Calculated properties

| Compound | Case | Theory | Remark | out-of-plane IR intensity per cell [km/mol] |
|---|---|---|---|---|
| α-cristobalite SiO2(101) with a single-silanol density of 4.9 nm⁻² | band of the bend of OH bonded to Hf and Si (the lower in wavenumber of 2 such; one mode per cell) at the reacting site before the step Hf-O-H* + SiCl4 → Hf-O-SiCl3* + HCl (earlier: HfCl4 binds at O-H and loses Cl as HCl, then H2O replaces the grafted group's Cl with OH, releasing HCl (three times)), supercell cross-section 1.6 nm² | r2SCAN+rVV10 | not checked against measurements; less sure, as it couples to atoms that were held | 16 |
| otherwise H-terminated Si(110) | band of the wag of SiH2 bonded to two Si (one mode per cell) at the reacting site after the step Si2H6(g) → Si2H5* + H* (at two bonded surface atoms (bare Si and bare Si)), supercell cross-section 1.3 nm² | PBEsol | not checked against measurements; the product may have lower forms | 48 |